Computed values

Crystal; System; Method; Remark; Result
OH-covered monoclinic HfO2(-111) (2.3 terminal OH nm⁻², 2.3 bridging OH nm⁻²); "band of the Mo-Cl stretch of Cl bonded to Mo (mixed with the Hf-O stretch of O bonded to Hf and Mo; one mode per cell) at the reacting site before the step O-MoO2Cl* + H2O → O-MoO2(OH)* + HCl (earlier: MoO2Cl2 binds at O-H and loses Cl as HCl), 1.3 nm² cell"; DFT (PBEsol); -; mean length of the stretching bonds 2.262 Å
β-Si3N4(0001) (NH2: 6.0 nm⁻², NH: 6.0 nm⁻²); band of the antisymmetric Si-N stretch of NH bonded to two Si (one mode per cell) at the reacting site after the step Mo(CO)6 → Mo(CO)5* + CO, 1.5 nm² cell; r²SCAN+rVV10; the product may have lower forms; "mean length of the stretching bonds 1.709 Å; Cartesian force constant between the bond's two atoms (along the bond) 20.4 eV/Å²"
(101)-oriented alpha-cristobalite SiO2 with 4.9 Q3 Si-OH surface sites per nm²; "band of the Si-O stretch of O bonded to Hf and Si (mixed with the Hf-O stretch of O bonded to Hf and Si; one mode per cell) at the reacting site before the step Hf-O-H* + AlMe3 → Hf-O-AlMe2* + CH4 (earlier: HfCl4 binds at O-H and loses Cl as HCl, then H2O replaces the grafted group's Cl with OH, releasing HCl (three times)), 1.6 nm² cell"; rev-vdW-DF2; -; mean length of the stretching bonds 1.621 Å
Si(100)-(2×1), with one H on each dimer atom; band of the Si-Cl stretch of Cl bonded to Si (one mode per cell) at the reacting site after the step Si-H* + HfCl4 → Si-Cl* + HfHCl3, 1.2 nm² cell; DFT (PBEsol); the product may have lower forms; mean length of the stretching bonds 2.088 Å
bare Al(111) surface; band of the antisymmetric C-H stretch of CH3 bonded to Si (6 modes per cell) at the reacting site before the step SiMe3* → SiMe2* + Me* (earlier: SiMe3(NMe2) dissociates at its bond to NMe2), 1.1 nm² cell; DFT (PBEsol); -; mean length of the stretching bonds 1.105 Å
a-InGaZnO4 terminated by OH at an areal density of 6.9 nm⁻²; band of the O-H stretch of hydrogen-bonded OH bonded to In and Zr (one mode per cell) at the reacting site before the step O-ZrCl3* + H2O → O-ZrCl2(OH)* + HCl (earlier: ZrCl4 binds at O-H and loses Cl as HCl), 1.2 nm² cell; DFT (PBEsol); "one small patch, and a learned potential made the glass; other bonds also changed, which the equation doesn't show"; mean length of the stretching bonds 1.094 Å
Si0.5Ge0.5(100)-(2×1):H (one H bonded to each dimer atom); band of the Ge-H stretch of GeH bonded to three Si (one mode per cell) at the reacting site after the step Si-H* + Hf(NEtMe)4 → Si-Hf(NEtMe)3* + HNEtMe, 1.2 nm² cell; rev-vdW-DF2; "one random arrangement of the alloy; the product may have lower forms"; mean length of the stretching bonds 1.559 Å
bare Ru(0001); band of the Si-C stretch of CH3 bonded to Si (one mode per cell) at the reacting site before the step Cl* + SiMe3* → SiMe3Cl (earlier: SiMe3Cl dissociates at its bond to Cl), 1.0 nm² cell; r²SCAN+rVV10; -; "mean length of the stretching bonds 1.889 Å; Cartesian force constant between the bond's two atoms (along the bond) 12.3 eV/Å²; share of the named motion in the band 75 %"
bare W(110); "band of the antisymmetric C-H stretch of CH3 bonded to N (mixed with the C-H stretch of CH3 bonded to Si and W; 2 modes per cell) at the reacting site after the step SiMe3(NMe2) → SiMe3* + NMe2*, 1.1 nm² cell"; r²SCAN+rVV10; the product may have lower forms; "mean length of the stretching bonds 1.099 Å; Cartesian force constant between the bond's two atoms (along the bond) 28.3 eV/Å²; share of the named motion in the band 76 %"
bare Mo(110) surface; "band of the symmetric Mo-C stretch of CH2 bonded to C and three Mo (mixed with the skeletal bend at CH2 bonded to C and three Mo; skeletal bend at Mo bonded to C and 10 Mo; one mode per cell) at the reacting site before the step Et* + H* → C2H6 (earlier: C2H6 dissociates at a bond to H), 1.1 nm² cell"; DFT (PBEsol); -; mean length of the stretching bonds 2.256 Å
bare Ir(111) surface; "band of the Ir-C stretch of CH2 bonded to C and Ir (mixed with the skeletal bend at CH2 bonded to two C; one mode per cell) at the reacting site after the step Ru(EtCp)2 → C14H17Ru* + H* (Ru(EtCp)2 dissociates at a C-H bond of an ethyl's CH3), 1.0 nm² cell"; rev-vdW-DF2; the product may have lower forms; mean length of the stretching bonds 2.139 Å
Al2O3(0001) (α phase, bare surface); "band of the antisymmetric N-C stretch of CH3 bonded to N (the lower in wavenumber of 2 such; one mode per cell) at the reacting site after the step SiMe2(NMe2)2 → SiMe2(NMe2)* + NMe2*, 1.4 nm² cell"; r²SCAN+rVV10; "other bonds also changed, which the equation doesn't show; the product may have lower forms"; "mean length of the stretching bonds 1.492 Å; Cartesian force constant between the bond's two atoms (along the bond) 16.2 eV/Å²; share of the named motion in the band 67 %"